DFT results

At the BEEF-vdW level, AsF₃ (Ama2) shows a calculated band gap of 5.5 eV.

According to GGA-PBEsol, YPtAu₂ (I4/mmm) has a bulk modulus of 149 GPa.